r²SCAN predicts that Ta2NbWRu2 (Cmmm) (+3% uniaxial strain along [001]) has a lowest optical phonon at the zone centre (negative if imaginary) of 98.17 cm⁻¹.

GGA-PBEsol gives Rb4Na2PAs (P-6m2) a lowest optical phonon at the zone centre (negative if imaginary) of 48.31 cm⁻¹.